r2SCAN gives interstitially incorporated Na in amorphous Y2Si2O7 (charge state +1, averaged over the lowest-energy site in each cell) (remark: a learned potential made the glass) a Na Bader charge of 0.90 e and a total spin moment M_tot of 0 μ_B.

ωB97M-V//ωB97X-D3(BJ) gives the gas-phase ion-pair formation e⁻ + ZrF4(OH2) → ZrF4⁻ + H2O⁺ + e⁻ (remark: not checked against measurements) a thermochemical threshold E_th(0 K) of 12.63 eV.

rev-vdW-DF2 gives the reaction Mo((CH3)3CNH)((CH3)3CN)(NH2)* → Mo((CH3)3CNH)((CH3)3CN)(NH)* + H* on Mo/N-terminated β-Mo2N(001) a TS N···H distance (bond cleavage) of 1.41 Å, a rigid-slab imaginary frequency at the first-order saddle point, given as a positive number of 1295 cm^-1, a transition-state net Bader charge of the adsorbate of -0.93 e and a zero-point energy correction to the forward activation energy of -0.25 eV.

HSE06 gives an interstitial H2 molecule in a-InGaZnO of composition In:Ga:Zn = 5:1:6 (remark: a learned potential made the glass; not checked against measurements) a H2 dissociation barrier standard deviation (lowest single hop to M–H + OH, over sites next to voids, defect charge 0) of 0.24 eV and a scatter (one standard deviation) among sites beside voids of the barrier for the easiest single jump of H2 to another position in charge state 0 of 0.34 eV.

r2SCAN+rVV10 gives baddeleyite-type (P21/c) ZrO2 with Y substituting 6.25% of the cations, dopant-compensating vacancies on 1.56% of the O sites and additional uncompensated vacancies on 1.56% of the O sites (0 GPa, Zr30Y2O62 quasirandom supercell, single configuration) a calculated density of 5.718 g/cm³ and an effective polar phonon frequency of 348 cm^-1.

r2SCAN+rVV10 gives AlCl3 adsorbed on bare Al(111) (coverage 0.91 per nm², intact) a change in work function on adsorption (ΔΦ) of 0.70 eV.

transition-state theory on optB88-vdW//r2SCAN+rVV10 gives the reaction [C2H3O2]* + MoCl5 → Cl* + [C2H3O2]MoCl4* at a full inhibitor layer of acetic acid (bound by AcOH → C2H3O2* + ½ H2; 7.4 per nm²), less one molecule per cell, on bare W(110) (1.48 nm² cell, gas at 10 Pa) (remark: not checked against measurements; an upper limit; each molecule is taken to wait as the bound ion; from a constrained structure, not a true saddle; the adsorbed precursor is ionized, so this holds only at about one per cell; the final products' energy is unknown; the true top may be higher; with estimated vibrations) a log10 of the site-normalized net reaction rate in s⁻¹ at 250 °C, with competing channels neglected of -18.8, a log10 of the site-normalized net reaction rate in s⁻¹ at 400 °C, with competing channels neglected of -12.3 and a log10 of the site-normalized net reaction rate in s⁻¹ at 550 °C, with competing channels neglected of -10.0.

rev-vdW-DF2 with HSE06 band edges predicts that chromium substituting for barium in rhombohedral barium titanate (space group R3m) (μ_i = μ_i(pure element) for every species) (remark: not checked against measurements) has a formation energy with the Fermi level at midgap of 4.50 eV and a most stable charge state with the Fermi level at midgap of 1 e.

HISS predicts that F_O in amorphous Ga-Zn oxide (Ga:Zn = 1:1) (O site with d(O–Ga) = 1.80 Å and d(O–Zn) = 1.85, 1.96 Å in the defect-free cell, ε_F at CBM, μ = ½E(F2) and ½E(O2)) (remark: a learned potential made the glass; not checked against measurements; one site in one model; includes a lasting rearrangement of the glass) has an E_f (q = +1) of 0.31 eV.

r2SCAN+rVV10 predicts that the reaction [C5H7O2]* + Ru(tmm)(CO)3 → [C5H7O2]Ru(tmm)(CO)2* + CO (Ru(tmm)(CO)3 = tricarbonyl(trimethylenemethane)ruthenium) at a full inhibitor layer of acetylacetone (enol) (bound by Hacac + OH* → C5H7O2* + H2O; 2.0 per nm²) on amorphous TiO2 film surface with an areal OH density of 4.1/nm² (supercell area of 1.46 nm²) (remark: one patch of a glass that a learned potential made) has a transition-state Ru–O distance (reacting atoms) of 3.25 Å and a transition-state Ru–C distance (reacting atoms) of 3.15 Å.

r2SCAN + Boltzmann transport with a constant mean free path predicts that hexagonal LuPtIn (space group P-62m) (crystal structure from r2SCAN) (remark: not checked against measurements) has an orbital magnetoresistance with the field perpendicular to the current (three-axis average, field × mean free path = 100 T nm) of 3.1 %, an orbital magnetoresistance with the field perpendicular to the current (three-axis average, field × mean free path = 1000 T nm) of 52 %, an orbital Δρ_∥/ρ_0 averaged over three axes at Bℓ = 100 T·nm of 1.1 % and an orbital Δρ_∥/ρ_0 averaged over three axes at Bℓ = 1000 T·nm of 17 %.

r2SCAN+rVV10 gives the ligand transfer F* + SiCl2(CH3)2 → Cl* + SiFCl(CH3)2, which hands Cl to a top Sc atom (originally bonded to 5 F) on ScF3(100) slab at its fivefold-coordinated site (cell area 1.62 nm²) (remark: this method missed its lab check on barriers) an activation energy from the adsorbed state of 0.61 eV, a transition-state energy vs. reactants at infinite separation of -0.38 eV, an E_a,rev (from the adsorbed products) of 0.74 eV and a maximum energy climb along the path through desorption, from any state to a later one of 0.68 eV.

optB88-vdW//r2SCAN+rVV10 gives the reaction RuCp2 → C10H9Ru* + H* (by C-H scission, and then H2O leaves to the gas, taking the surface's OH with it; RuCp2 = bis(cyclopentadienyl)ruthenium) on Cu2O(100) with 5.6 bridging OH/nm² (model of native copper oxide) (supercell area of 1.43 nm²) (remark: not checked against measurements; the gaseous product is hardly bound there) a ΔE_r for forming the adsorbed products from the non-interacting reactants of 0.30 eV.

LDA predicts that tetragonal (P42/nmc) HfO2:Pr with Pr at a cation-site fraction of 12.5% and compensating V_O at an O-site fraction of 3.12% (0 GPa, Hf28Pr4O62 quasirandom supercell, single configuration) (remark: not checked against measurements) has a short lattice constant of the pseudocubic cell of 5.072 Å, a pseudocubic lattice parameter b_pc, with a_pc ≤ b_pc ≤ c_pc of 5.076 Å and a longest edge of the pseudocubic cell of 5.107 Å.

HSE06-D3(BJ) on r2SCAN+rVV10 geometries predicts that a parallel-aligned MoS2 bilayer with the top layer shifted halfway from AbA BcB to AbA CaC stacking (layers pressed together at 2 GPa, registry given from bottom to top, anions as capital letters) (remark: not checked against measurements; sensitive to the layer spacing, which this method didn't relax) has a total energy (enthalpy under pressure) referenced to AbA BcB stacking of 36.84 meV per unit cell.

ωB97M(2)//PBE0-D3(BJ) gives the gas-phase reaction Ga(NEt2)3 → Ga(NEt2)2 + NEt2 (remark: not checked against measurements) a bond dissociation enthalpy, ΔH_298 of 316.0 kJ/mol.

scalar-relativistic LDA gives an isolated pair of neutral B and Os atoms (lowest electronic state found, relative to the separate atoms) (remark: not checked against measurements) an interaction energy at a separation of 0.2 Å of 6051.0 eV, an interaction energy at a separation of 0.25 Å of 3690.3 eV, an interaction energy at a separation of 0.3 Å of 2410.4 eV, an interaction energy at a separation of 0.35 Å of 1632.8 eV, an interaction energy at a separation of 0.4 Å of 1132.8 eV and an interaction energy at a separation of 0.45 Å of 804.8 eV.

RPBE//rev-vdW-DF2 gives the conversion of adsorbed Ru(CH3) and adsorbed oxygen into adsorbed Ru(CH2) and adsorbed OH on Ru(0001) (remark: this method puts whole depositions too far uphill) a ΔE_rxn (species adsorbed separately) of 0.89 eV.

PBEsol predicts that the band of the bend of OH bonded to Si (mixed with the bend of NH bonded to two Si; motion of the slab's own bonds; 9 modes per cell) on β-Si3N4(0001) (OH: 6.0 nm⁻², NH: 6.0 nm⁻²) (simulation cell of 1.5 nm²) (remark: such values missed their lab check in r2SCAN+rVV10) has an intensity-weighted centroid of the harmonic frequencies of 1047 cm^-1.

r2SCAN+rVV10 predicts that initially bare InP(110), after adsorbing 2.7 Cl per nm² (1.47 nm² cell) (remark: a rebuilt layer, which a real surface needn't reach; this method missed its lab check on level shifts) has a highest occupied state of the slab's upper half relative to the vacuum level of -6.18 eV and a LUMO energy of the top half of the slab with respect to the vacuum level of -4.64 eV.

RPBE//rev-vdW-DF2 predicts that the elementary step CHC(CH)OH* + * → CHCOH* + CH* on Ni(111) (remark: not checked against measurements) has a ΔE_rxn (species adsorbed separately) of -0.12 eV.

LAK on r2SCAN geometries gives a Ga atom (bonded to 5 O at 1.85 to 2.35 Å) in amorphous In-Ga oxide (In:Ga = 1:1) (defect-free, quenched sample 2) (remark: such values missed their lab check; a learned potential made the glass) a C_Q (e²qQ/h) of ⁷¹Ga of -23.5 MHz.

B2GP-PLYP-D3(BJ)//ωB97X-D3(BJ) predicts that gaseous Mo(iPr)Cl5 (name: pentachloro(isopropyl)molybdenum) (remark: not checked against measurements) has a vertical ionization potential of 9.52 eV, an adiabatic ionization potential with rearrangement of the cation of 6.79 eV, an adiabatic EA of 3.71 eV and a vertical detachment energy (VDE) of the anion of 3.90 eV.

ωB97M-V//ωB97X-D3(BJ) predicts that the product complex of the gas-phase ligand exchange ZrF4 + AlH(CH3)2 → ZrHF3 + Al(CH3)2F (singlet) (remark: not checked against measurements) has a relative enthalpy at 298 K (vs. separated reactants) of -121.7 kJ/mol.

r2SCAN-D4//ωB97X-D3(BJ) predicts that the gas-phase dissociative ionization e⁻ + HfCpMe3 → HfCpMe2 + CH3⁺ + 2 e⁻ (remark: not checked against measurements) has a thermochemical threshold E_th(0 K) of 13.32 eV.

RPBE at r2SCAN's lattice predicts that Si on C's site next to interstitial C in C (space group Fd-3m) (charge -2, Cs symmetry, local vibrational mode: the highest of 2, mainly a stretch of C-C) has a ν_harm of 1839 cm^-1.

PBE0-D3(BJ)//ωB97X-D3(BJ) gives the gas-phase electron-impact dissociative ionization MoFCl4 + e⁻ → Cl⁺ + MoFCl3 + 2e⁻ (remark: not checked against measurements) a thermochemical threshold E_th(0 K) of 15.07 eV.

HSE06 gives technetium substituting for gallium in beta-gallium oxide (space group C2/m) (ground-state structure at each charge state q) (remark: not checked against measurements) a relaxation volume in charge state 0 of 4.6 Å³.

optB88-vdW//rev-vdW-DF2 gives the dissociation of adsorbed CH2CO into adsorbed CHCO and H on Co(0001) (remark: the same calculation in rev-vdW-DF2 missed its lab check) a reaction barrier measured from the adsorbed reactant of 0.44 eV and a TS energy vs. gas-phase reactant of -0.91 eV.

PBEsol predicts that an isolated nickel adatom on a two-layer pseudomorphic nickel film on the (100) surface of copper (remark: not checked against measurements; the added element's arrangement is assumed) has a hopping barrier along the easiest diffusion direction of 0.819 eV and an adatom–substrate atom exchange barrier of 0.752 eV.

scalar-relativistic Hartree-Fock predicts that a free pair of neutral fluorine and magnesium atoms (lowest potential curve found, separated-atom asymptote set to zero) (remark: not checked against measurements) has an interaction energy at a separation of 0.9 Å of 47.82 eV, an interaction energy at a separation of 1 Å of 27.82 eV, an interaction energy at a separation of 1.1 Å of 14.43 eV, an interaction energy at a separation of 1.2 Å of 6.386 eV, an interaction energy at a separation of 1.3 Å of 1.660 eV and an interaction energy at a separation of 1.4 Å of -1.036 eV.

r2SCAN+rVV10//rev-vdW-DF2 gives the splitting of surface-bound NH into adsorbed hydrogen and nitrogen atoms on Rh(111) (remark: not checked against measurements; the slab's lower magnetic state isn't used) a ΔE_rxn (species adsorbed separately) of -0.01 eV.